the H3PO4-assisted hydrolysis of the Si–N bond of Si(NH2)2-NH in the Si(NH2)2NH(SiH2NH) ring (a silicon nitride cluster model) in aqueous solution (3 added explicit waters, c(etchant) = 1 mol/L, along the associative path) was studied in ωB97M-V/C-PCM//B3LYP-D4 (remark: this method missed its lab check; ωB97M-V's Si-N barriers are far below those from measured etch rates), where its ΔG‡ at 25 °C (maximum rise in G from the reactants or any prior minimum) equals 18.2 kJ mol⁻¹ and its log10 of the per-bond transition state theory rate in s⁻¹ at 25 °C in 1 M etchant equals 9.6.
Within r²SCAN with semicore states, a Zn atom (bonded to 4 O at 1.90 to 2.19 Å) in amorphous In-Ga-Zn-O (In:Ga:Zn = 1:4:1) (non-defective cell, melt-quench realization 7) (remark: such values missed their lab check; a learned potential made the glass) is found to have a C_Q(⁶⁷Zn) of 39.0 MHz.
Beryllium diffusion by exchange with a vacancy in cubic W [Pm-3n, No. 223] (occupying the W lattice site, associated with a missing W atom) was studied in PBEsol on r²SCAN geometries (remark: not checked against measurements), where its activation energy for migration within the (001) plane equals 2.45 eV, its upper bound on the barrier to 3D long-range migration, E_m equals 2.58 eV, its highest saddle-point energy for solute jumps, relative to the most stable solute–vacancy pair equals 1.68 eV and its solute–vacancy binding energy (positive = attractive) equals 0.02 eV.
gaseous Mo(C2Me2)(CO)5 (name: (2-butyne)pentacarbonylmolybdenum) was studied in binary-encounter-Bethe (BEB) theory on Hartree-Fock orbitals with an ωB97M-V threshold (remark: not checked against measurements), where its ionization rate constant K_iz for Maxwellian electrons at T_e = 2 eV equals 1.2e-15 m³/s, its ionization rate constant K_iz for Maxwellian electrons at T_e = 3 eV equals 6.8e-15 m³/s, its ionization rate constant K_iz for Maxwellian electrons at T_e = 5 eV equals 3.5e-14 m³/s and its ionization rate constant K_iz for Maxwellian electrons at T_e = 10 eV equals 1.7e-13 m³/s.
Within RPBE//rev-vdW-DF2, the surface reaction Si2H6* → SiH3SiH2* + H* on silicon-terminated tetragonal WSi2(112) precovered with 4.0 N(CH3)2/nm² (supercell area of 1.24 nm²) (remark: the reactant is unbound in this method, so this means little) is found to have a reaction barrier measured from the adsorbed reactant of 1.36 eV.
Within r²SCAN+rVV10, the reaction O-Zr(NEtMe)3* + H2 → O-ZrH(NEtMe)2* + HNEtMe (co-reactant's ligand exchange; following O-H* + Zr(NEtMe)4 → O-Zr(NEtMe)3* + HNEtMe; the grafted Zr is bonded to one O and one OH of the surface) on α-cristobalite SiO2(101) with 4.9 single silanols per nm² (1.63 nm² cell) is found to have a saddle-point distance R(H···N) of the bond formed in the reaction of 1.23 Å, a saddle-point distance R(Zr···H) of the bond formed in the reaction of 2.05 Å, a H-H distance at the transition state (a bond that the reaction breaks) of 1.12 Å, a TS bond length of the scissile Zr-N bond of 2.45 Å and a TS imaginary frequency (lower bound) of 564 cm⁻¹.
gaseous SnF4(thf) (name: tetrafluoro(tetrahydrofuran)tin) was studied in binary-encounter-Bethe (BEB) theory on G0W0 levels//ωB97X-D3(BJ) (remark: this method missed its lab check), where its peak electron-impact total ionization cross section (TICS) equals 19.0 Å².
Within r²SCAN+rVV10, a (001) SrZrO3/BaZrO3 perovskite SL (alternating 1 and 1 cation layers, stress-free, space group P21/m) (remark: not checked against measurements; its symmetry isn't settled) is found to have a fractional contribution of oxygen to the valence band edge of 0.96, a Zr contribution to the conduction band minimum of 0.86, an O contribution to the conduction band minimum of 0.06 and a Sr contribution to the conduction band minimum of 0.05.